Calculated properties

At the DD-r2SCAN level, As on Si's site next to C on Si's site in diamond cubic Si (space group Fd-3m) (net spin 0 μB at charge +1 and 1 μB at charge 0) (remark: the pair isn't bound at some charges; from an extrapolated curve; such values missed their lab check) shows a Franck–Condon energy EFC in final charge state 0, from the ground-state geometry of initial charge state +1 of 0.54 eV and a Huang–Rhys factor for lattice relaxation after the charge-state change +1 → 0, evaluated in charge state 0 of 26.